First-principles data

We ran r2SCAN+rVV10 on LiGeTaO5 in P21/c and found that its ρ_calc is 5.59 g/cm3, its decomposition energy (negative if stable) is 41 meV per atom and its E_coh per atom is 6.07 eV/atom. When the (10-10) facet of PtS₄Se₄Sn₃ in No. 164 is calculated with r2SCAN+rVV10, the surface energy is 0.66 J/m².